DFT results

- C8H10P2 [P2_1/c, #14], under 4 GPa: r2SCAN+D3(BJ) volume 8.6 Å³ per atom